Calculated properties

According to r²SCAN with semicore states, an O atom (bonded to 1 In, 1 Ga and 1 Zn at 1.85 to 2.02 Å) in a-InGaZnO4 at a low density of 4.75 g/cm³ (melt-quench model no. 6, without defects) (remark: such values missed their lab check; a learned potential made the glass) has a C_Q (e²qQ/h) of ¹⁷O of 5.53 MHz.